First-principles data

[DFT-r2SCAN] SrNi2Ga2 in Fddd: interband ε2 (3 eV) = 6.9, interband ε2 (5 eV) = 5.2